The band of the antisymmetric C-H stretch of CH3 bonded to Al (2 modes per cell) at the reacting site after the step AlMe3 → AlMe2* + Me* on pristine Rh(111) slab (supercell cross-section 1.0 nm²) was studied in rev-vdW-DF2 (remark: such values missed their lab check in r2SCAN+rVV10; the product may have lower forms), where its intensity-weighted band center in the harmonic approximation equals 3014 cm^-1.
The band of the Si-O stretch of OH bonded to Hf and Si (mixed with the torsion of OH bonded to Si; 2 modes per cell) at the reacting site before the step O-H* + O-Hf(OH)3* → (O)2Hf(OH)2* + H2O (earlier: HfCl4 binds at O-H and loses Cl as HCl, then H2O replaces the grafted group's Cl with OH, releasing HCl (three times)) on amorphous SiO2 with 4.1 OH per nm² (1.5 nm² cell) was studied in PBEsol (remark: such values missed their lab check in r2SCAN+rVV10; one small patch, and a learned potential made the glass), where its intensity-weighted band center in the harmonic approximation equals 921 cm^-1.
Within RPBE at r2SCAN's lattice, a N-for-O substitution adjacent to a N-for-O substitution (N_O–N_O) in bixbyite Sc2O3 (charge +2, C2 symmetry, local vibrational mode: the only one, mainly a stretch of N-N) (remark: its lab check passed, but had no case like this) is found to have a harmonic wavenumber of 1435 cm^-1.
The band of the bend of OH bonded to Ga and In (the lower in wavenumber of 2 such; one mode per cell) at the reacting site after the step O-H* + O-Si(SiCl3)Cl2* → (O)2Si(SiCl3)Cl* + HCl (earlier: Si2Cl6 binds at O-H and loses Cl as HCl; SiCl3 = trichlorosilyl) on amorphous InGaZnO4 surface model (OH coverage = 6.9 nm⁻²) (supercell cross-section 1.2 nm²) was studied in r2SCAN+rVV10 (remark: such values missed their lab check in r2SCAN+rVV10; one small patch, and a learned potential made the glass; the product may have lower forms; less sure, as it couples to atoms that were held), where its harmonic wavenumber equals 485 cm^-1.
The band of the wag of NH2 bonded to Ga (mixed with the Ga-N stretch of NH2 bonded to Ga; the lower in wavenumber of 2 such; one mode per cell) at the reacting site after the step N-H* + HfCl4 → N-HfCl3* + HCl on saturated GaN(10-10) with one Ga–NH2 bond per topmost Ga and one N–H bond per topmost N (supercell cross-section 1.0 nm²) was studied in r2SCAN+rVV10 (remark: the product may have lower forms; less sure, as it couples to atoms that were held), where its harmonic wavenumber equals 572 cm^-1 and its harmonic wavenumber after deuteration (H → D) equals 438 cm^-1.
The band of the twist of NH2 bonded to Hf and Si (mixed with the rock of NH2 bonded to Hf and Si; the lower in wavenumber of 2 such; one mode per cell) at the reacting site before the step N-HfCl2(NH2)* + NH3 → N-HfCl(NH2)2* + HCl (earlier: HfCl4 binds at N-H and loses Cl as HCl, then NH3 replaces the grafted group's Cl with NH2, releasing HCl) on β-Si3N4(0001) functionalized with NH2 at 6.0/nm² and NH at 6.0/nm² (supercell cross-section 1.5 nm²) was studied in r2SCAN+rVV10 (remark: such values missed their lab check in r2SCAN+rVV10), where its harmonic wavenumber equals 944 cm^-1.
Within RPBE at r2SCAN's lattice, a Mg-for-Si substitution adjacent to a C-site vacancy (Mg_Si–V_C) in 4H-SiC (4H polytype, charge -2, Cs symmetry, local vibrational mode: the 2nd highest of 3, mostly of atoms other than the defect's Mg, in a phonon gap) (remark: its lab check passed, but had no case like this) is found to have a harmonic wavenumber of 680 cm^-1.
Within HSE06 at r2SCAN's lattice, an O-for-P substitution adjacent to a Sn-for-In substitution (O_P–Sn_In) in zincblende InP (charge 0, C3v symmetry, local vibrational mode: the highest of 2, 2-fold degenerate) is found to have a harmonic vibrational frequency (64-site supercell, single k-point) of 420 cm^-1.